When Cd substituting for Li (site 2 of 6) in Li3Mg2 (P3m1) (1 in 24) is calculated with DFT-PBEsol, the unit-cell parameter a is 3.083 Å, the unit cell dimension c is 25.17 Å, the mean dopant–neighbour distance over the 12 closest atoms is 3.026 Å and the relative variation of the volume per atom is -1.161 %.
We ran DFT-PBEsol on SnHfO<sub>4</sub> (Cmmm, No. 65) (under -0.75% of biaxial strain in the (001) plane ({001} on the underlying tetragonal axes)) and found that its unit-cell parameter a is 6.723 Å, its b-axis length is 6.774 Å and its unit cell dimension c is 3.211 Å.